DFT results

crystal; symmetry; system; theory; result
Zr2MoGe2 (zirconium molybdenum germanide); No. 127; on the lattice of Zr2MoSi2; DFT-PBEsol; DOS near EF (about ±0.2 eV) 0.321 states/eV per atom
intermetallic V3Mo2Cr4; No. 164; -; DFT-PBEsol; DOS near EF (about ±0.2 eV) 0.559 states/eV per atom
cubic Laves phase UAl2; -; +0.8% uniaxial strain along [001]; DFT-r2SCAN; "DOS near EF (about ±0.2 eV) 1.437 states/eV per atom; spin polarization near the Fermi level 59.58 %; max. atomic spin moment ms 2.429 μ_B"
rutile VO2; -; -; optB86b-vdW; "DOS near EF (about ±0.2 eV) 0.520 states/eV per atom; spin polarization near the Fermi level 91.28 %; max. atomic spin moment ms 1.023 μ_B"